Calculated properties

ZnMg<sub>3</sub>O<sub>4</sub> in Pmmm, -3% uniaxial strain along [010], other dimensions held | DFT (PBEsol) | calculated electronic band gap 3.06 eV
CsLi2As in R-3m | DFT (r2SCAN) | unit-cell edge length a 4.477 Å | c 18.84 Å | density 3.377 g/cc | average nearest-neighbor distance 2.789 Å
Zn2Ni3Si in R-3m | DFT-LDA | atomic volume 11.6 A^3/atom
PdNa<sub>3</sub> in I4/mmm | SCAN | density of states within about 0.2 eV of the Fermi energy 0.369 states/eV per atom | avg. Fermi velocity v<sub>F</sub> 6.360 10⁵ m/s
CuVAs in P4/nmm | optPBE-vdW | density of states within about 0.4 eV of the Fermi energy 0.631 states/eV per atom
FeNaO<sub>3</sub> in R-3c, on the lattice of NaRuO3 | CHGNet 0.3.0 (machine-learned potential) | lowest optical-branch frequency at the BZ center (negative for an imaginary mode) 29.79 1/cm
SnZrHfSe<sub>6</sub> in P312, -0.5% biaxial strain in the (0001) plane | rVV10 | atomic volume 26.3 A^3/atom
AlAuTa in P6<sub>3</sub>/mmc | hybrid DFT (HSE06) | atomic volume 16.5 A^3/atom
Ti6Mn3TlIn2 in Cmmm | BEEF-vdW | atomic volume 16.5 A^3/atom
Co<sub>3</sub>Fe in R-3m | PBEsol+DMFT | long-time d-shell moment in the paramagnet (maximum over sites) 1.666 Bohr magnetons | largest instantaneous d-electron local moment 2.341 Bohr magnetons | mass enhancement factor 2.592
BaMgAu in P4/nmm | optB86b-vdW | calculated electronic band gap 0.00 eV
SrAg4In in F-43m | DFT (r2SCAN) | atomic volume 21.4 A^3/atom